DFT results

With r²SCAN ΔSCF on HSE06 geometries, we obtain for a Si atom (bonded to 1 H at 1.45 Å, 2 O at 1.64 to 1.65 Å and 1 Si at 2.30 Å; bonded to the added H; 0.5 Å into the amorphous SiO2 from the interface) at a regular Si-Si bond with added 2 H (charge 0; 0.6 Å into the Si from the interface) in a stack of model 3 of the SiO2/Si(001) interface (remark: atoms' shifts narrowly missed their lab check; one small model of the interface; atoms move off their sites; a lower structure may be missing; the frozen core made Si's shifts 12% too large in test molecules; includes this model's interface dipole) a silicon 2p core-electron binding energy relative to its average inside the Si with the defect absent of 2.03 eV.